Computed values

(010)-oriented Al1 As3 B1 Ga1 surface (Cm), 7.5 Å film by r2SCAN+rVV10 => surface energy 0.89 J/m²
O7 Pb1 Sr1 Ta2 (C2) by WC => effective mass of electrons 0.94 m_0